DFT results

intermetallic Ru2Sn3Pb [Fmm2] / PBEsol / compression modulus: 128 GPa
intermetallic PdNi [C2/m] / MEAM (force field) / compression modulus: 188 GPa
intermetallic Cr2Co3Ir3 [Fmmm] / r2SCAN (remark: doubtful) / compression modulus: 231 GPa
intermetallic AuCuIn [I4mm] / PBEsol / compression modulus: 116 GPa